DFT results

| Crystal | Space group | Case | Theory | Remark | Result | measured |
|---|---|---|---|---|---|---|
| CsCl-type LaHg | Pm-3m | +3% biaxial strain in the (001) plane | CHGNet 0.3.0 (machine-learned potential) | - | lowest zone-center optical phonon frequency (negative if imaginary) 55.57 cm⁻¹ | - |
| Sc2SeTe2 | - | freestanding sheet, +3% uniaxial strain in its plane, at right angles to a shortest lattice vector, other dimensions held | optB88-vdW | doubtful | CBM depth below vacuum 4.42 eV | - |
| Na2LiF3 | P-3m1 | -1% biaxial strain in the (0001) plane | r2SCAN meta-GGA | - | calculated direct band gap 7.552 eV | - |
| Fe | Fm-3m | - | r2SCAN meta-GGA | doubtful | bulk modulus 315 GPa | Fe (Im-3m): bulk modulus = 170 GPa (isothermal) |
| Fe2RhCo | Cmmm, #65 | - | DFT (PBEsol) | - | V/N 12.1 A^3/atom | - |
| ZrPtS4 | P2/c, #13 | - | PET-OMAD-S+D3(BJ) (machine-learned potential) | - | V/N 18.7 A^3/atom | - |
| ordered ZnSe0.6Te0.4 | Imm2, #44 | +2% uniaxial strain along [001], other dimensions held | r2SCAN+D4 | - | calculated Eg 1.22 eV | - |
| BaS2 (barium disulfide) | C2/c, #15 | +6.75% shear strain between [100] and [010] | DFT (PBE) | - | lowest zone-center optical phonon frequency (negative if imaginary) 64.48 cm⁻¹ | - |
| Na6PBi | P-6m2, #187 | - | PBEsol0 | - | calculated Eg 0.98 eV | - |
| ordered Hf0.25Ti0.75Si | Pmmm, #47 | at 5 GPa | DFT-LDA | - | N(E) within ~0.2 eV of EF 0.477 states/eV per atom | - |
| Cd2PCl | P3m1, #156 | - | DFT (PBE) | - | ΔEf -0.39 eV per atom | - |
| spinel ZnCr2Se4 | - | -2.4% uniaxial strain along [111] | DFT (PBE) | - | V/N 21.0 A^3/atom | - |
| CrFePtNi | Pmm2, #25 | +1.5% biaxial strain in the (100) plane | r2SCAN meta-GGA | - | magnetization M 0.03 μ_B/atom | - |
| NiFe | C2/m, #12 | +3% uniaxial strain along [010] | PW91 | - | N(E) within ~0.2 eV of EF 0.971 states/eV per atom; mean Fermi speed 2.598 10⁵ m/s; spin polarisation near the Fermi level -65.32 %; maximum local spin moment 2.578 Bohr magnetons | unstrained Fe0.5Ni0.5 (alloy, Fm-3m): ordered moment = 2.6 μB (for Fe, neutron diffraction and magnetometry) |
| TiAg2 | I4/mmm, #139 | at 9 GPa | AM05 | - | V/N 15.4 A^3/atom | - |
| PdZnPb8 | C222 | +2.4% biaxial strain in the (010) plane | DFT (PBEsol) | - | E_strained − E_unstrained 5.107 meV atom⁻¹; mean in-plane normal stress in the tension-positive convention 1.152 GPa | - |
| Ni2HfO4 | P21, #4 | - | PBE+U | - | ΔEf -2.34 eV per atom | - |
| CsO (cesium peroxide) | Immm, #71 | - | HSE06@PBE | - | calculated direct band gap 3.337 eV | - |
| LaYAl2O6 | R32, #155 | -2.4% biaxial strain in the (0001) plane | r2SCAN meta-GGA | - | calculated direct band gap 5.067 eV | - |
| RhCo | R-3m, #166 | +0.8% uniaxial strain along [0001] | MACE-MPA-0 (machine-learned potential) | - | V/N 13.0 A^3/atom | - |
| ordered Sn0.5Ge0.5O2 | P2/c, #13 | -2% biaxial strain in the (001) plane | DFT (PBE) | - | calculated Eg 1.39 eV | - |
| Sr2N (strontium subnitride) | R-3m, #166 | - | DFT (PBEsol) | - | resistivity–mean free path product in the basal plane 25.34 10⁻¹⁶ Ω m²; (ρλ)_c 181.1 10⁻¹⁶ Ω m² | - |
| YRh3C | Pm-3m, #221 | -1.5% uniaxial strain along [111] | DFT (PBE) | - | V/N 14.5 A^3/atom | - |
| K2TaNbO6 | P4/mmm | - | DFT (PBE) | without LO-TO splitting | highest phonon wavenumber at q = 0 (without LO–TO splitting) 834 cm⁻¹ | - |